Formula & Theory & Remark & Result \\
\hline
Sr3Sn2O7(100) with an Al(100) overlayer & r²SCAN+rVV10 with HSE06 band edges & this method failed a lab check: a barrier's change between two metals on one substrate & electron barrier -0.253 eV; hole barrier 4.38 eV \\
BaF2(110)/AgAlS2(101) interface & r²SCAN+rVV10 & - & work of separation 0.873 J/m²; shortest distance across 1.71 Å; interface dipole -2.06 eV \\
SrO(100) with an YSi(001) overlayer & r²SCAN+rVV10 with HSE06 band edges & this method failed a lab check: a barrier's change between two metals on one substrate & electron barrier 1.06 eV; hole barrier 3.72 eV \\
interface of In0.5625Al0.0625Ga0.375As with InxAl1−xP (x = 0.625), strained to InP (001) & HSE06 with spin–orbit coupling & - & electron barrier from the first layer into the second 0.771 eV; hole barrier from the first layer into the second 0.475 eV; calculated first layer's gap 0.691 eV; calculated second layer's gap 1.94 eV \\